Relaxed structures from a DFT study of the etch step (*N)2SiF2 + HBr(g) → (*N)SiBrF2 + *NH (HBr breaking the Si-N back bond; once the site has reacted with 1 HF; the site also has a dative bond to *NH2) on β-Si3N4(0001) with 6.0 NH2 and 6.0 NH per nm²

They can include metastable forms and reference structures, such as a clean host or a free molecule. Learned potentials proposed many of the starting structures, and made any amorphous part.

A slab (BrF2H45N68Si45), relaxed in r2SCAN+rVV10 with the first 60 atoms held:
161
Lattice="13.1581 0 0 -6.5791 11.3953 0 0 0 25" pbc="T T F"
H 10.907 0.976 6
H 6.859 1.361 6
H 1.971 1.461 6
H 4.328 4.775 6
H 0.28 5.159 6
H 8.55 5.26 6
H -2.251 8.573 6
H 6.859 8.958 6
H 1.971 9.058 6
H 4.546 1.866 6.36
H -0.657 2.727 6.36
H 9.269 3.005 6.359
H -2.033 5.664 6.36
H 5.922 6.525 6.36
H 2.689 6.803 6.359
H 4.546 9.463 6.36
H -0.657 10.323 6.36
H -3.89 10.602 6.359
N 8.772 0 7.197
Si 10.487 0.212 7.197
Si 7.731 1.379 7.197
Si 1.52 2.207 7.197
N -0.203 2.392 7.197
N 4.609 2.426 7.197
N 8.752 2.779 7.197
N 2.193 3.798 7.197
Si 3.908 4.011 7.197
Si 1.152 5.177 7.197
Si 8.099 6.006 7.197
N -1.97 6.225 7.197
N 6.376 6.191 7.197
N 2.173 6.577 7.197
N -4.386 7.597 7.197
Si -2.672 7.809 7.197
Si 7.731 8.975 7.197
Si 1.52 9.804 7.197
N -0.203 9.989 7.197
N 4.609 10.023 7.197
N -4.406 10.375 7.197
N 4.386 0 8.649
N 10.985 1.02 8.649
N 1.97 1.372 8.649
N 6.783 1.406 8.649
Si 5.059 1.591 8.649
Si -1.152 2.42 8.649
Si 9.251 3.586 8.649
N -2.193 3.799 8.649
N 4.406 4.818 8.649
N 0.203 5.205 8.649
N 8.549 5.171 8.649
Si -1.52 5.389 8.649
Si 5.427 6.218 8.649
Si 2.672 7.384 8.649
N 4.386 7.597 8.649
N -2.173 8.617 8.649
N 1.97 8.969 8.649
N 6.782 9.003 8.649
Si 5.059 9.188 8.649
Si -1.152 10.017 8.649
Si -3.908 11.183 8.649
N 8.772 -0.001 10.123
Si 10.487 0.197 10.084
Si 7.734 1.387 10.103
Si 1.515 2.218 10.087
N -0.213 2.39 10.094
N 4.62 2.416 10.097
N 8.767 2.786 10.103
N 2.195 3.805 10.117
Si 3.917 4.002 10.103
Si 1.162 5.195 10.1
Si 8.085 6.006 10.103
N -1.961 6.216 10.092
N 6.358 6.183 10.098
N 2.18 6.598 10.098
N 8.77 7.593 10.112
Si -2.671 7.802 10.103
Si 7.735 8.978 10.102
Si 1.5 9.803 10.105
N -0.224 9.989 10.097
N 4.619 10.013 10.099
N -4.403 10.386 10.103
N 10.98 1.021 11.537
N 1.973 1.395 11.534
Si -1.5 5.397 11.55
N 6.789 8.979 11.546
N 6.792 1.397 11.555
Si 5.074 1.583 11.557
Si -1.153 2.418 11.552
Si 9.254 3.606 11.558
N 4.402 4.805 11.558
N 0.218 5.208 11.551
N 8.545 5.182 11.56
Si 5.413 6.207 11.562
Si 2.66 7.413 11.564
N -2.191 8.61 11.555
N 1.952 8.986 11.56
Si 5.083 9.18 11.559
Si -1.174 10.003 11.56
Si -3.921 11.196 11.565
N 4.377 0.003 11.653
N -2.18 3.804 11.651
N 4.382 7.6 11.66
Si 10.431 0.2 12.933
N 4.569 2.467 12.936
N 8.751 2.728 12.94
N 6.415 6.191 12.949
N -2.001 6.274 12.922
N 2.152 6.541 12.94
N -0.166 10.001 12.935
N 4.598 10.078 12.945
N -4.495 10.369 12.944
Si 7.712 1.372 13.029
Si 1.549 2.241 12.96
N -0.153 2.398 12.963
Si 3.895 4.038 13.028
Si 1.139 5.179 13.018
Si 8.115 6.031 13.013
Si -2.688 7.838 13.04
Si 7.699 8.967 13.033
Si 1.524 9.789 13.047
N -4.391 7.615 13.128
N 8.761 0.004 13.16
N 2.185 3.81 13.156
H -0.442 3.146 13.6
H 2.883 6.532 13.649
H 6.086 6.886 13.623
H 4.326 1.846 13.698
H -2.219 5.653 13.692
H 4.267 9.459 13.684
H -0.541 10.597 13.668
H 8.876 3.303 13.77
H -4.28 10.826 13.82
F 2.072 1.415 14.23
N 10.996 1.065 14.436
H 12.012 1.203 14.436
N 4.297 4.925 14.442
N 0.143 5.072 14.429
N 6.73 8.826 14.442
N 6.765 1.33 14.462
H 10.549 1.975 14.528
N 8.598 5.186 14.464
N -2.202 8.494 14.542
N 2.05 9.008 14.455
H 5.248 5.21 14.608
H 6.158 2.101 14.693
H -0.42 5.875 14.673
H 1.8 8.061 14.677
H -1.24 8.778 14.659
H 6.132 9.575 14.76
H 7.862 4.664 14.923
H -2.821 9.123 15.03
H 0.629 4.725 15.246
H 9.034 5.787 15.153
H 7.21 8.424 15.236
H 2.464 9.508 15.234
H 10.762 0.472 15.281
H 7.221 0.95 15.281
H 3.817 4.668 15.292
F 0.157 0.319 15.976
H 5.998 11.272 16.414
Br 4.161 10.413 16.851

A slab (BrF2H45N68Si45), relaxed in r2SCAN+rVV10 with the first 60 atoms held:
161
Lattice="13.1581 0 0 -6.5791 11.3953 0 0 0 25" pbc="T T F"
H 10.907 0.976 6
H 6.859 1.361 6
H 1.971 1.461 6
H 4.328 4.775 6
H 0.28 5.159 6
H 8.55 5.26 6
H -2.251 8.573 6
H 6.859 8.958 6
H 1.971 9.058 6
H 4.546 1.866 6.36
H -0.657 2.727 6.36
H 9.269 3.005 6.359
H -2.033 5.664 6.36
H 5.922 6.525 6.36
H 2.689 6.803 6.359
H 4.546 9.463 6.36
H -0.657 10.323 6.36
H -3.89 10.602 6.359
N 8.772 0 7.197
Si 10.487 0.212 7.197
Si 7.731 1.379 7.197
Si 1.52 2.207 7.197
N -0.203 2.392 7.197
N 4.609 2.426 7.197
N 8.752 2.779 7.197
N 2.193 3.798 7.197
Si 3.908 4.011 7.197
Si 1.152 5.177 7.197
Si 8.099 6.006 7.197
N -1.97 6.225 7.197
N 6.376 6.191 7.197
N 2.173 6.577 7.197
N -4.386 7.597 7.197
Si -2.672 7.809 7.197
Si 7.731 8.975 7.197
Si 1.52 9.804 7.197
N -0.203 9.989 7.197
N 4.609 10.023 7.197
N -4.406 10.375 7.197
N 4.386 0 8.649
N 10.985 1.02 8.649
N 1.97 1.372 8.649
N 6.783 1.406 8.649
Si 5.059 1.591 8.649
Si -1.152 2.42 8.649
Si 9.251 3.586 8.649
N -2.193 3.799 8.649
N 4.406 4.818 8.649
N 0.203 5.205 8.649
N 8.549 5.171 8.649
Si -1.52 5.389 8.649
Si 5.427 6.218 8.649
Si 2.672 7.384 8.649
N 4.386 7.597 8.649
N -2.173 8.617 8.649
N 1.97 8.969 8.649
N 6.782 9.003 8.649
Si 5.059 9.188 8.649
Si -1.152 10.017 8.649
Si -3.908 11.183 8.649
Si 10.491 0.191 10.093
Si 7.74 1.377 10.098
Si 1.52 2.201 10.128
N -0.214 2.398 10.088
N 4.623 2.418 10.095
N 8.769 2.781 10.098
N 2.197 3.793 10.114
Si 3.913 4.001 10.098
Si 1.166 5.178 10.096
Si 8.087 6.012 10.1
N -1.952 6.219 10.094
N 6.363 6.191 10.092
N 2.172 6.591 10.095
N -4.384 7.599 10.12
Si -2.666 7.805 10.106
Si 7.739 8.989 10.101
Si 1.497 9.799 10.103
N -0.226 9.99 10.1
N 4.621 10.009 10.097
N -4.405 10.399 10.106
N 2.198 11.386 10.121
N 6.806 1.383 11.547
Si -1.194 2.416 11.491
Si 9.243 3.607 11.549
N 4.39 4.826 11.536
Si -1.49 5.396 11.548
Si 5.413 6.209 11.549
N 6.785 8.98 11.545
N 10.992 1 11.557
N 1.92 1.396 11.604
Si 5.09 1.598 11.556
N -2.189 3.806 11.637
N 0.225 5.169 11.553
N 8.541 5.179 11.552
Si 2.66 7.395 11.559
N -2.182 8.607 11.559
N 1.943 8.968 11.557
Si 5.075 9.176 11.556
Si -1.183 10.015 11.563
Si -3.932 11.22 11.578
N 4.375 0.02 11.661
N 4.378 7.597 11.652
N 4.694 2.533 12.928
N 8.754 2.72 12.924
N 6.418 6.191 12.932
N -1.995 6.266 12.92
N 2.16 6.527 12.946
N -0.173 10.01 12.945
N 4.567 10.044 12.947
N -4.47 10.31 12.923
Si 10.448 0.202 13.006
Si 7.718 1.367 13.022
N -0.194 2.397 12.966
Si 3.924 4.052 13.015
Si 1.167 5.147 13.016
Si 8.112 6.005 13.016
Si -2.685 7.827 13.038
Si 7.706 8.931 13.015
Si 1.519 9.796 13.019
N 2.216 3.78 13.149
N 2.176 11.39 13.149
Si 1.626 2.175 13.195
N 8.771 7.585 13.154
H -0.384 3.273 13.492
H -0.706 1.722 13.606
H 2.916 6.475 13.631
H 6.073 6.852 13.628
H 4.123 9.403 13.607
H -0.52 10.668 13.641
H 4.445 1.921 13.695
H -2.267 5.64 13.67
H 9.06 3.175 13.776
H -4.043 10.625 13.781
F 2.672 1.196 13.985
N 11.124 0.987 14.406
N 0.131 5.006 14.387
N 4.291 4.972 14.423
N 6.723 8.828 14.427
N 2.106 8.991 14.426
N 6.782 1.318 14.467
N 8.612 5.164 14.457
N -2.19 8.497 14.534
H 5.26 5.187 14.598
H -0.459 5.79 14.625
H 1.809 8.041 14.597
H -1.244 8.845 14.598
H 6.05 9.557 14.602
H 6.171 2.079 14.718
H 10.619 1.744 14.847
H 7.949 4.501 14.837
F 0.973 2.274 14.967
H 11.509 0.381 15.117
H -2.821 9.086 15.054
H 0.559 4.595 15.206
H 8.905 5.793 15.194
H 7.251 0.936 15.275
H 3.845 4.61 15.261
H 7.203 8.55 15.272
H 2.089 9.539 15.274
H 1.911 2.492 15.916
Br 2.941 2.852 17.012

A slab (BrF2H45N68Si45), relaxed in r2SCAN+rVV10 with the first 60 atoms held:
161
Lattice="13.1581 0 0 -6.5791 11.3953 0 0 0 25" pbc="T T F"
H 10.907 0.976 6
H 6.859 1.361 6
H 1.971 1.461 6
H 4.328 4.775 6
H 0.28 5.159 6
H 8.55 5.26 6
H -2.251 8.573 6
H 6.859 8.958 6
H 1.971 9.058 6
H 4.546 1.866 6.36
H -0.657 2.727 6.36
H 9.269 3.005 6.359
H -2.033 5.664 6.36
H 5.922 6.525 6.36
H 2.689 6.803 6.359
H 4.546 9.463 6.36
H -0.657 10.323 6.36
H -3.89 10.602 6.359
N 8.772 0 7.197
Si 10.487 0.212 7.197
Si 7.731 1.379 7.197
Si 1.52 2.207 7.197
N -0.203 2.392 7.197
N 4.609 2.426 7.197
N 8.752 2.779 7.197
N 2.193 3.798 7.197
Si 3.908 4.011 7.197
Si 1.152 5.177 7.197
Si 8.099 6.006 7.197
N -1.97 6.225 7.197
N 6.376 6.191 7.197
N 2.173 6.577 7.197
N -4.386 7.597 7.197
Si -2.672 7.809 7.197
Si 7.731 8.975 7.197
Si 1.52 9.804 7.197
N -0.203 9.989 7.197
N 4.609 10.023 7.197
N -4.406 10.375 7.197
N 4.386 0 8.649
N 10.985 1.02 8.649
N 1.97 1.372 8.649
N 6.783 1.406 8.649
Si 5.059 1.591 8.649
Si -1.152 2.42 8.649
Si 9.251 3.586 8.649
N -2.193 3.799 8.649
N 4.406 4.818 8.649
N 0.203 5.205 8.649
N 8.549 5.171 8.649
Si -1.52 5.389 8.649
Si 5.427 6.218 8.649
Si 2.672 7.384 8.649
N 4.386 7.597 8.649
N -2.173 8.617 8.649
N 1.97 8.969 8.649
N 6.782 9.003 8.649
Si 5.059 9.188 8.649
Si -1.152 10.017 8.649
Si -3.908 11.183 8.649
Si 10.504 0.195 10.107
Si 7.746 1.378 10.097
Si 1.506 2.191 10.131
N -0.222 2.41 10.104
N 4.622 2.42 10.09
N 8.76 2.786 10.092
Si 3.911 3.998 10.102
Si 1.161 5.181 10.098
Si 8.076 6.01 10.101
N -1.958 6.225 10.08
N 6.348 6.178 10.101
N 2.177 6.586 10.092
N 8.769 7.594 10.115
Si -2.671 7.808 10.102
Si 7.738 8.982 10.1
Si 1.507 9.802 10.104
N -0.214 9.991 10.092
N 4.628 10.01 10.099
N -4.386 10.377 10.091
N 2.208 11.39 10.128
N 2.19 3.785 10.167
N 6.816 1.402 11.548
Si 5.103 1.595 11.541
Si -1.227 2.453 11.503
Si 9.211 3.617 11.546
N 0.207 5.182 11.546
Si -1.521 5.412 11.537
N -2.173 8.606 11.547
N 4.403 0.019 11.623
N 11.012 1.006 11.575
N 1.897 1.335 11.589
N 10.929 3.831 11.609
N 4.36 4.81 11.561
N 8.508 5.181 11.553
Si 5.403 6.199 11.566
Si 2.672 7.401 11.551
N 4.386 7.598 11.648
N 1.951 8.968 11.557
N 6.802 9.003 11.552
Si 5.089 9.18 11.561
Si -1.164 10.005 11.555
Si -3.886 11.174 11.552
N 4.645 2.493 12.911
N 8.737 2.729 12.923
N -2.027 6.275 12.902
N 2.184 6.498 12.918
N -0.155 10.01 12.933
N 4.574 10.045 12.939
N -4.31 10.247 12.91
Si 10.473 0.204 13.036
Si 7.722 1.36 13.027
N -0.281 2.594 13.018
Si 3.91 4.011 13.033
Si 1.103 5.202 13.021
Si 8.1 6.005 13.027
N 6.401 6.189 12.951
Si -2.7 7.844 13.034
Si 7.736 8.958 13.021
Si 1.537 9.798 13.027
N 8.758 7.584 13.145
N 8.772 -0.001 13.167
Si 1.417 1.867 13.171
N 2.113 3.71 13.321
H -0.378 3.548 13.414
H -2.354 5.648 13.632
H 2.912 6.466 13.633
H 6.054 6.848 13.646
H 4.194 9.408 13.639
H -0.523 10.631 13.649
H 4.354 1.869 13.654
H -0.898 2.061 13.679
H 9.271 3.002 13.737
F 0.552 0.598 13.835
H -4.09 10.714 13.78
F 2.617 1.432 14.197
H 2.112 3.697 14.396
N 4.253 4.911 14.442
N 0.077 5.122 14.377
N 8.651 5.18 14.445
N 6.759 8.91 14.433
N 2.103 8.976 14.427
N 11.033 1.034 14.455
N 6.762 1.306 14.452
H -0.557 5.888 14.545
N -2.174 8.476 14.535
H 5.216 5.146 14.626
H 1.786 8.039 14.626
H -1.199 8.726 14.611
H 6.169 9.707 14.62
H 6.145 2.067 14.691
H 8.115 4.388 14.771
H 11.832 0.648 14.941
H -2.741 9.159 15.012
H 10.348 1.364 15.117
H 0.495 4.759 15.244
H 8.859 5.798 15.218
H 7.191 0.905 15.272
H 3.755 4.629 15.29
H 7.249 8.623 15.27
H 2.165 9.526 15.271
Br 1.925 3.554 16.564

A slab (BrF2H45N68Si45), relaxed in r2SCAN+rVV10 with the first 60 atoms held:
161
Lattice="13.1581 0 0 -6.5791 11.3953 0 0 0 25" pbc="T T F"
H 10.907 0.976 6
H 6.859 1.361 6
H 1.971 1.461 6
H 4.328 4.775 6
H 0.28 5.159 6
H 8.55 5.26 6
H -2.251 8.573 6
H 6.859 8.958 6
H 1.971 9.058 6
H 4.546 1.866 6.36
H -0.657 2.727 6.36
H 9.269 3.005 6.359
H -2.033 5.664 6.36
H 5.922 6.525 6.36
H 2.689 6.803 6.359
H 4.546 9.463 6.36
H -0.657 10.323 6.36
H -3.89 10.602 6.359
N 8.772 0 7.197
Si 10.487 0.212 7.197
Si 7.731 1.379 7.197
Si 1.52 2.207 7.197
N -0.203 2.392 7.197
N 4.609 2.426 7.197
N 8.752 2.779 7.197
N 2.193 3.798 7.197
Si 3.908 4.011 7.197
Si 1.152 5.177 7.197
Si 8.099 6.006 7.197
N -1.97 6.225 7.197
N 6.376 6.191 7.197
N 2.173 6.577 7.197
N -4.386 7.597 7.197
Si -2.672 7.809 7.197
Si 7.731 8.975 7.197
Si 1.52 9.804 7.197
N -0.203 9.989 7.197
N 4.609 10.023 7.197
N -4.406 10.375 7.197
N 4.386 0 8.649
N 10.985 1.02 8.649
N 1.97 1.372 8.649
N 6.783 1.406 8.649
Si 5.059 1.591 8.649
Si -1.152 2.42 8.649
Si 9.251 3.586 8.649
N -2.193 3.799 8.649
N 4.406 4.818 8.649
N 0.203 5.205 8.649
N 8.549 5.171 8.649
Si -1.52 5.389 8.649
Si 5.427 6.218 8.649
Si 2.672 7.384 8.649
N 4.386 7.597 8.649
N -2.173 8.617 8.649
N 1.97 8.969 8.649
N 6.782 9.003 8.649
Si 5.059 9.188 8.649
Si -1.152 10.017 8.649
Si -3.908 11.183 8.649
Si 10.505 0.193 10.104
Si 7.75 1.374 10.092
Si 1.513 2.192 10.137
N -0.219 2.404 10.096
N 4.625 2.424 10.088
N 8.76 2.786 10.091
N 2.189 3.784 10.132
Si 3.906 4.004 10.101
Si 1.159 5.177 10.1
Si 8.074 6.013 10.098
N -1.955 6.228 10.085
N 6.348 6.181 10.101
N 2.172 6.586 10.092
N 8.77 7.596 10.115
Si -2.67 7.809 10.102
Si 7.739 8.985 10.1
Si 1.506 9.798 10.104
N -0.217 9.99 10.095
N 4.628 10.009 10.099
N -4.388 10.383 10.102
N 2.21 11.386 10.127
N 6.823 1.387 11.542
Si 5.111 1.607 11.538
Si -1.225 2.456 11.488
Si 9.214 3.621 11.541
Si -1.507 5.415 11.543
N 4.401 0.029 11.637
N 11.011 1.006 11.571
N 1.906 1.345 11.612
N 10.928 3.836 11.605
N 4.349 4.82 11.556
N 0.211 5.182 11.555
N 8.508 5.185 11.551
Si 5.397 6.192 11.564
Si 2.665 7.387 11.557
N -2.181 8.614 11.553
N 1.95 8.963 11.558
N 6.798 8.993 11.55
Si 5.086 9.171 11.555
Si -1.168 10.014 11.557
Si -3.895 11.188 11.568
N 4.382 7.594 11.652
N 4.724 2.543 12.901
N 8.742 2.732 12.921
N -2.008 6.274 12.922
N 2.179 6.487 12.93
N -0.155 10.017 12.936
N 4.582 10.044 12.936
N -4.362 10.286 12.936
Si 10.476 0.201 13.026
Si 7.729 1.361 13.016
N -0.265 2.593 12.97
Si 3.857 4.002 13.022
Si 1.162 5.124 13.015
Si 8.098 6.011 13.019
N 6.399 6.188 12.952
Si -2.695 7.839 13.035
Si 7.728 8.959 13.019
Si 1.537 9.798 13.02
N 8.76 7.591 13.143
Si 1.527 2.028 13.182
N 2.135 3.697 13.199
N 2.197 11.393 13.17
H -0.404 3.53 13.384
H -0.827 2.03 13.635
H -2.367 5.644 13.635
H 2.926 6.455 13.624
H 6.052 6.85 13.644
H 4.188 9.41 13.63
H -0.518 10.651 13.644
H 4.512 1.914 13.662
H 9.325 2.956 13.717
H -4.22 10.792 13.8
F 0.728 0.866 14.125
F 2.817 1.503 14.211
N 4.245 4.908 14.439
N 0.13 5.069 14.399
N 8.662 5.19 14.439
N 6.752 8.902 14.437
N 2.106 8.97 14.42
N 11.04 1.009 14.454
N 6.776 1.308 14.457
N -2.175 8.491 14.537
H 5.217 5.115 14.614
H -0.498 5.84 14.576
H 1.798 8.022 14.581
H -1.192 8.728 14.574
H 6.132 9.679 14.609
H 6.222 2.111 14.713
H 8.153 4.372 14.738
H 11.865 0.64 14.909
H -2.708 9.265 14.907
H 10.358 1.297 15.138
H 0.56 4.72 15.246
H 8.82 5.812 15.221
H 7.236 0.908 15.261
H 3.767 4.614 15.281
H 7.259 8.649 15.275
H 2.121 9.507 15.275
H 2.52 2.155 15.756
Br 2.227 2.847 16.998

A slab (BrF2H45N68Si45), relaxed in r2SCAN+rVV10 with the first 60 atoms held:
161
Lattice="13.1581 0 0 -6.5791 11.3953 0 0 0 25" pbc="T T F"
H 10.907 0.976 6
H 6.859 1.361 6
H 1.971 1.461 6
H 4.328 4.775 6
H 0.28 5.159 6
H 8.55 5.26 6
H -2.251 8.573 6
H 6.859 8.958 6
H 1.971 9.058 6
H 4.546 1.866 6.36
H -0.657 2.727 6.36
H 9.269 3.005 6.359
H -2.033 5.664 6.36
H 5.922 6.525 6.36
H 2.689 6.803 6.359
H 4.546 9.463 6.36
H -0.657 10.323 6.36
H -3.89 10.602 6.359
N 8.772 0 7.197
Si 10.487 0.212 7.197
Si 7.731 1.379 7.197
Si 1.52 2.207 7.197
N -0.203 2.392 7.197
N 4.609 2.426 7.197
N 8.752 2.779 7.197
N 2.193 3.798 7.197
Si 3.908 4.011 7.197
Si 1.152 5.177 7.197
Si 8.099 6.006 7.197
N -1.97 6.225 7.197
N 6.376 6.191 7.197
N 2.173 6.577 7.197
N -4.386 7.597 7.197
Si -2.672 7.809 7.197
Si 7.731 8.975 7.197
Si 1.52 9.804 7.197
N -0.203 9.989 7.197
N 4.609 10.023 7.197
N -4.406 10.375 7.197
N 4.386 0 8.649
N 10.985 1.02 8.649
N 1.97 1.372 8.649
N 6.783 1.406 8.649
Si 5.059 1.591 8.649
Si -1.152 2.42 8.649
Si 9.251 3.586 8.649
N -2.193 3.799 8.649
N 4.406 4.818 8.649
N 0.203 5.205 8.649
N 8.549 5.171 8.649
Si -1.52 5.389 8.649
Si 5.427 6.218 8.649
Si 2.672 7.384 8.649
N 4.386 7.597 8.649
N -2.173 8.617 8.649
N 1.97 8.969 8.649
N 6.782 9.003 8.649
Si 5.059 9.188 8.649
Si -1.152 10.017 8.649
Si -3.908 11.183 8.649
N 8.777 0.006 10.128
Si 10.495 0.202 10.095
Si 7.736 1.39 10.102
Si 1.512 2.218 10.085
N -0.212 2.384 10.109
N 4.631 2.423 10.094
N 8.772 2.784 10.101
N 2.195 3.804 10.147
Si 3.916 4.004 10.11
Si 1.163 5.198 10.109
Si 8.081 5.994 10.107
N -1.961 6.215 10.087
N 6.352 6.163 10.103
N 2.183 6.599 10.095
N 8.767 7.581 10.115
Si -2.674 7.798 10.1
Si 7.735 8.967 10.101
Si 1.504 9.809 10.104
N -0.22 9.991 10.094
N 4.623 10.016 10.1
N -4.404 10.369 10.09
N 2.021 1.366 11.468
Si 5.079 1.58 11.549
Si -1.502 5.394 11.542
Si 2.681 7.433 11.542
N -2.191 8.606 11.548
N 6.798 8.981 11.55
Si -3.91 11.168 11.546
N 10.999 1.012 11.562
N 6.794 1.411 11.559
Si -1.133 2.41 11.576
Si 9.265 3.597 11.556
N -2.169 3.797 11.637
N 4.369 4.803 11.584
N 0.224 5.236 11.567
N 8.542 5.166 11.56
Si 5.406 6.196 11.568
N 4.398 7.603 11.642
N 1.958 8.994 11.556
Si 5.093 9.181 11.557
Si -1.171 9.996 11.555
N -2.191 11.392 11.656
H 2.621 1.982 12.009
N 4.473 2.455 12.901
N 8.773 2.712 12.938
N 6.418 6.184 12.947
N -2.04 6.266 12.894
N 2.203 6.566 12.918
N -0.169 9.987 12.929
N 4.599 10.066 12.944
N -4.462 10.33 12.922
Si 10.427 0.184 12.957
Si 7.717 1.368 13.029
Si 8.117 6.015 13.015
Si -2.698 7.836 13.029
Si 7.702 8.956 13.039
N -0.282 2.468 13.103
Si 3.855 4.048 13.067
Si 1.116 5.285 13.053
N 8.763 7.599 13.142
Si 1.518 9.779 13.056
N 2.173 11.389 13.159
N 2.13 3.886 13.345
H -0.841 3.159 13.617
H 6.091 6.878 13.622
H 4.247 1.823 13.66
H -2.228 5.654 13.679
H 2.905 6.601 13.65
H 4.355 9.462 13.726
H -0.546 10.583 13.661
H 8.923 3.277 13.77
H -4.091 10.696 13.786
Si 1.21 2.595 13.924
F 2.119 1.322 14.209
N 6.744 1.348 14.442
H 11.927 1.301 14.421
N 0.099 5.351 14.437
N 10.968 0.958 14.512
N 4.363 4.885 14.467
N 8.594 5.162 14.464
N -2.195 8.498 14.521
N 6.758 8.822 14.456
N 1.95 9.011 14.495
H 5.314 5.18 14.602
H -0.485 6.166 14.556
H -1.256 8.843 14.647
H 6.133 2.119 14.662
H 1.698 8.06 14.698
H 10.383 1.744 14.783
H 6.107 9.501 14.831
H 7.866 4.615 14.906
H -2.853 8.965 15.124
H 9.009 5.762 15.166
H 7.207 8.346 15.226
H 2.546 9.423 15.211
H 10.933 0.217 15.304
H 7.15 0.936 15.271
H 3.848 4.767 15.325
H 0.502 5.058 15.315
F 0.726 2.847 15.434
Br 4.366 10.106 16.65

A slab (BrF2H45N68Si45), relaxed in r2SCAN+rVV10 with the first 60 atoms held:
161
Lattice="13.1581 0 0 -6.5791 11.3953 0 0 0 25" pbc="T T F"
H 10.907 0.976 6
H 6.859 1.361 6
H 1.971 1.461 6
H 4.328 4.775 6
H 0.28 5.159 6
H 8.55 5.26 6
H -2.251 8.573 6
H 6.859 8.958 6
H 1.971 9.058 6
H 4.546 1.866 6.36
H -0.657 2.727 6.36
H 9.268 3.005 6.359
H -2.033 5.664 6.36
H 5.922 6.525 6.36
H 2.69 6.803 6.359
H 4.546 9.463 6.36
H -0.657 10.323 6.36
H -3.89 10.602 6.359
N 8.772 0 7.197
Si 10.487 0.212 7.197
Si 7.731 1.378 7.197
Si 1.52 2.207 7.197
N -0.203 2.392 7.197
N 4.609 2.426 7.197
N 8.752 2.779 7.197
N 2.193 3.798 7.197
Si 3.908 4.011 7.197
Si 1.152 5.177 7.197
Si 8.099 6.006 7.197
N -1.97 6.225 7.197
N 6.376 6.19 7.197
N 2.173 6.577 7.197
N -4.386 7.597 7.197
Si -2.672 7.809 7.197
Si 7.731 8.975 7.197
Si 1.52 9.804 7.197
N -0.203 9.989 7.197
N 4.609 10.023 7.197
N -4.406 10.375 7.197
N 4.386 0 8.649
N 10.985 1.02 8.649
N 1.97 1.372 8.649
N 6.782 1.406 8.649
Si 5.059 1.591 8.649
Si -1.152 2.42 8.649
Si 9.251 3.586 8.649
N -2.193 3.798 8.649
N 4.406 4.818 8.649
N 0.203 5.205 8.649
N 8.549 5.171 8.649
Si -1.52 5.39 8.649
Si 5.427 6.218 8.649
Si 2.672 7.384 8.649
N 4.386 7.597 8.649
N -2.173 8.617 8.649
N 1.97 8.969 8.649
N 6.782 9.003 8.649
Si 5.059 9.188 8.649
Si -1.152 10.017 8.649
Si -3.908 11.183 8.649
N 8.79 0.012 10.146
Si 10.516 0.212 10.124
Si 7.737 1.391 10.102
Si 1.507 2.203 10.098
N -0.22 2.403 10.129
N 4.621 2.42 10.088
N 8.771 2.784 10.094
Si 3.908 4 10.111
Si 1.158 5.188 10.107
Si 8.075 5.994 10.105
N -1.97 6.213 10.079
N 6.347 6.159 10.102
N 2.181 6.588 10.087
N 8.764 7.582 10.127
Si -2.676 7.797 10.095
Si 7.737 8.974 10.098
Si 1.515 9.813 10.1
N -0.21 9.993 10.091
N 4.626 10.018 10.099
N -4.393 10.363 10.077
N 2.186 3.793 10.156
N 1.976 1.312 11.47
Si 5.059 1.583 11.545
Si -1.519 5.399 11.535
Si 2.692 7.41 11.531
N -2.17 8.594 11.542
N 1.958 8.972 11.546
N 6.8 9.006 11.548
Si -3.895 11.15 11.539
N 11.045 0.996 11.62
N 6.784 1.433 11.553
Si -1.137 2.425 11.604
Si 9.25 3.596 11.551
N -2.185 3.799 11.645
N 4.351 4.793 11.588
N 0.206 5.231 11.56
N 8.526 5.158 11.552
Si 5.399 6.179 11.567
N 4.403 7.595 11.626
Si 5.089 9.179 11.554
Si -1.16 9.992 11.551
N -2.179 11.382 11.646
H 2.338 1.957 12.163
N 4.454 2.441 12.894
N 8.757 2.706 12.924
N 6.413 6.186 12.938
N -2.09 6.253 12.881
N 2.234 6.531 12.903
N -0.165 9.979 12.938
N 4.559 10.027 12.944
N -4.37 10.256 12.898
Si 10.443 0.18 13.049
Si 7.707 1.357 13.013
Si 1.115 5.269 13.04
Si 8.108 5.987 13.019
Si -2.713 7.835 13.005
Si 7.717 8.939 13.019
Si 1.527 9.781 13.017
Si 3.811 4.022 13.07
N 8.754 7.574 13.179
N 2.158 11.381 13.152
N -0.308 2.609 13.272
N 2.071 3.851 13.36
H -0.598 3.567 13.528
H -2.437 5.624 13.6
H 2.971 6.494 13.605
H 6.089 6.876 13.618
H 4.162 9.379 13.624
H -0.525 10.63 13.632
H 4.218 1.817 13.656
H 9.422 2.815 13.681
H -3.735 10.359 13.682
H -0.979 2.068 13.852
H -0.593 6.244 14.319
N 6.707 1.322 14.414
Si 1.398 2.642 14.431
N 4.347 4.907 14.446
N 8.654 5.148 14.434
N 0.047 5.467 14.359
N -2.227 8.67 14.431
N 6.692 8.799 14.403
N 2.101 8.968 14.424
N 10.868 0.983 14.523
H 5.333 5.114 14.513
H 6.064 2.078 14.597
H 8.224 4.257 14.635
H 1.796 8.022 14.597
H -1.247 8.862 14.572
H 6.057 9.565 14.572
H 11.679 0.655 15.039
F 2.874 2.327 15.114
Br 0.863 0.484 15.157
H 10.105 1.167 15.157
H 7.207 8.592 15.248
H 7.115 0.967 15.266
H 3.972 4.567 15.32
H 0.36 5.249 15.29
H 8.661 5.728 15.262
H -2.68 8.38 15.286
H 2.112 9.518 15.271
F 0.689 3.345 15.688
